| formula | symmetry | system | method | energy relative to the unstrained cell [meV/atom] | mean in-plane stress, positive in tension [GPa] |
|---|---|---|---|---|---|
| C5 Ge1 Si6 | Cm, No. 8 | +1% biaxial strain parallel to (001), zero out-of-plane strain | PET-OMAD-S (machine-learned potential) | 3.368 | 4.456 |